1. hydroxylated α-Al2O3(0001) (15.3 bridging OH/nm²), O atom (in C2H6AlO3; bonded to C and O; accepting an H bond from O) of the adsorbed product of the step O-AlMe2* + O3 → O-AlMe(CH2-OOOH)* (earlier: AlMe3 monomer binds at O-H and loses Me as CH4), 0.73 nm⁻² coverage: HSE06 ΔSCF on r2SCAN+rVV10 geometries (remark: its lab check passed, but had no case like this; the product may have lower forms; less sure, as electrons probably drifted into a level that the hole pulls down) core-level O 1s binding energy (from the vacuum level of the adsorbate-free surface, calibrated to one measured line) 537.65 eV, core-level O 1s binding-energy shift (relative to the substrate's own line) 3.49 eV
2. low-cristobalite SiO2 (101) facet terminated by single silanols at 4.9/nm², surface O atom (bonded to H and Si, and to Ti of the adsorbate; donating an H bond to O; level with the adsorbate-free surface's top heavy atom) beside intact adsorbed TiBr4, 0.61 nm⁻² coverage: r2SCAN ΔSCF on r2SCAN+rVV10 geometries (remark: its lab check passed, but had no case like this) core-level O 1s binding energy (from the vacuum level of the adsorbate-free surface, calibrated to one measured line) 538.91 eV, core-level O 1s binding-energy shift (relative to the substrate's own line) 0.94 eV, initial-state part of the O 1s shift (relative to the substrate's own line) 1.05 eV, final-state (screening) part of the O 1s shift (relative to the substrate's own line) -0.11 eV